Computed values

* methyl-terminated amorphous SiO<sub>2</sub> with residual OH (2.8 Si-CH<sub>3</sub> and 1.4 OH per nm²), a model of SiOCH, Co(CO)3(NO) adsorbed, 1.45 nm² periodic slab model: transition-state theory on optB88-vdW//r2SCAN+rVV10 (remark: not checked against measurements; one patch of a glass that a learned potential made; the slab may have a lower form) Arrhenius activation energy of molecular desorption at 250 °C 0.52 eV, log10 of the rate coefficient for molecular desorption in s⁻¹ at 150 °C 10.7, log10 of the rate coefficient for molecular desorption in s⁻¹ at 250 °C 11.9, log10 of the rate coefficient for molecular desorption in s⁻¹ at 350 °C 12.7